| formula | symmetry | case | experiment | functional | result |
|---|---|---|---|---|---|
| NiAg2In | P3m1 | - | - | DFT (PBEsol) | unit cell dimension a 2.966 Å; cell length c 8.628 Å; D$_{calc}$ 9.830 g/cm³; mean NN distance 2.673 Å; shortest Ag nearest-neighbour distance 2.638 Å; distance from Ag to its farthest first-shell neighbor 2.966 Å |
| rhombohedral ordered Cd$_{0.5}$Zn$_{0.5}$SnO$_{3}$ | R3 | R3 ordering, 46% unlike pairs | - | DFT (PBE) | unit cell dimension a 5.478 Å; cell length c 14.70 Å; D$_{calc}$ 6.666 g/cm³; mean NN distance 2.088 Å |
| tetragonal Mn$_{4}$CsO$_{8}$ | I4/m | - | - | PBE+U | unit cell dimension a 10.07 Å; cell length c 3.065 Å |
| trigonal ordered Ga$_{0.5}$In$_{0.25}$Al$_{0.25}$P | P3m1 | P3m1 ordering, 40% unlike pairs | - | DFT (PBEsol) | unit cell dimension a 3.915 Å; cell length c 12.93 Å; D$_{calc}$ 3.920 g/cm³; mean NN distance 2.381 Å |
| NdCo4Si2 | P42/mnm | - | - | DFT (PBE) | unit cell dimension a 7.264 Å; cell length c 3.618 Å |
| GaPN2O | Cm | +1.5% biaxial strain in the (001) plane | - | DFT (PBEsol) | unit cell dimension a 5.423 Å; b 8.925 Å; cell length c 5.016 Å; D$_{calc}$ 3.960 g/cm³; mean NN distance 1.660 Å; shortest P nearest-neighbour distance 1.569 Å |
| hexagonal Co$_{2}$Rh | P$\bar{6}$m2 | under uniaxial strain of +1% in the [0001] direction | - | DFT (PBE) | unit cell dimension a 2.608 Å; cell length c 25.07 Å; D$_{calc}$ 9.930 g/cm³; mean NN distance 2.529 Å; shortest Rh nearest-neighbour distance 2.608 Å; distance from Rh to its farthest first-shell neighbor 2.638 Å |
| W3MoO12 | P4 | - | - | DFT (PBE) | unit cell dimension a 5.291 Å; cell length c 8.121 Å; D$_{calc}$ 6.131 g/cm³; mean NN distance 1.823 Å |
| Zn4SSe3 | Pmm2 | at 6 GPa | - | rev-vdW-DF2 | unit cell dimension a 3.510 Å; b 3.564 Å; cell length c 11.70 Å; D$_{calc}$ 6.019 g/cm³; mean NN distance 2.487 Å; shortest Se nearest-neighbour distance 2.527 Å |
| orthorhombic BiPd$_{2}$Mn | Pmma | - | - | DFT (PBE) | unit cell dimension a 9.377 Å; b 5.999 Å; cell length c 5.127 Å |
| wurtzite ZnTe | P63mc | - | a = 4.31, c = 7.09 Å (hexagonal high-temperature form, high-temperature form, above 430 C); ZnTe (cubic, F-43m): density = 5.72 g/cm³ (298 K) | DFT (PBEsol) | unit cell dimension a 4.279 Å; cell length c 7.043 Å; D$_{calc}$ 5.740 g/cm³; mean NN distance 2.626 Å; shortest Zn nearest-neighbour distance 2.626 Å; distance from Zn to its farthest first-shell neighbor 2.631 Å |
| monoclinic ordered Hf$_{0.25}$Ti$_{0.75}$Si | P2$_{1}$/m | under uniaxial strain of -2.25% in the [100] direction | - | DFT (r2SCAN) | unit cell dimension a 4.945 Å; b 3.683 Å; cell length c 13.31 Å; D$_{calc}$ 5.950 g/cm³; mean NN distance 2.485 Å; shortest Ti nearest-neighbour distance 2.546 Å |